{"formula": "CdO", "sg": "P3m1, #156", "case": "aluminum on the cadmium site (Al_Cd) (site 2 of 6), 1-in-24 replacement", "xc": "vdW-DF", "remark": "doubtful: the moment doesn't fit the electron count, so bands are partly filled on this k-mesh", "total magnetic moment per cell [μB]": 0.508, "maximum local spin moment [μB]": 0.021}
{"formula": "La3YO6", "sg": "R-3", "case": "N substituting for O (site 1 of 2), 1 in 24", "xc": "r²SCAN+D3(BJ)", "total magnetic moment per cell [μB]": 1, "maximum local spin moment [μB]": 0.749}